First-principles data

With r2SCAN+SOC, we obtain for rhombohedral RbFeF$_6$ (R$\bar{3}$m) (same cell size and shape as RbRuF$_6$) a maximum spin magnetic moment on a single atom of 2.483 μ_B and a largest single-atom μ$_{orb}$ (magnitude) of 0.002 μ_B.

Calculations on C3BrN (P21/m) (at 1 GPa) with r2SCAN+D3(BJ) (remark: without LO-TO splitting) yield an ω$_{max}$(Γ) of 2312 1/cm.

Calculations on trigonal BaCa$_2$As$_2$ (P$\bar{3}$m1) with PET-MAD-S 1.6+D3(BJ) (machine-learned potential) yield a ΔH$_f$ of -1.44 eV atom⁻¹.

Calculations on cubic CaAgRhH$_6$ (F$\bar{4}$3m) (+1.5% strain along [001], no Poisson relaxation) with r2SCAN meta-GGA yield a mean nearest-neighbour distance of 1.837 Å, a shortest center-to-vertex distance in the Rh coordination polyhedron of 1.652 Å and a maximum distance from Rh to its first-shell neighbors of 1.654 Å.

Calculations on hexagonal ordered Ta$_{0.5}$Nb$_{0.5}$Te (P$\bar{6}$2m) with MACE-MPA-0 (machine-learned potential) (remark: doubtful: it relaxed to a cell whose proportions differ from the given one's by over 8%) yield a ΔH$_f$ of -0.02 eV atom⁻¹.

With DFT-LDA, we obtain for Pd5Hg (Cmmm) a ΔH$_f$ of -0.11 eV atom⁻¹.

With PET-OMAD-S+D3(BJ) (machine-learned potential), we obtain for GeGaAsS (P3m1) a ΔH$_f$ of -0.35 eV atom⁻¹.

Calculations on orthorhombic Sr$_2$Bi$_2$O$_7$ (Imma) ((010) in-plane biaxial strain of -0.5%) with HSE06 hybrid DFT yield a computed direct band gap of 1.987 eV, a strain energy per atom of 0.493 meV atom⁻¹ and an avg. in-plane stress (+ = tension) of -1.050 GPa.

With DFT (PBEsol), we obtain for Sn3HfO8 (C2/m) (on the lattice of Sn3GeO8) a computed direct band gap of 2.705 eV.

With HISS, we obtain for Zr2Ti3Ir (R-3m) a mean atomic volume of 18.2 Å3/atom.

Calculations on hexagonal TbCu2Al3 (P6/mmm, hexagonal) with DFT (PBEsol) yield a magnetic moment per atom of 0.97 Bohr magnetons per atom.

Calculations on SnSi6C (P3m1) (at 5 GPa) with HSE06 hybrid DFT yield a computed VBM–CBM gap of 0.00 eV.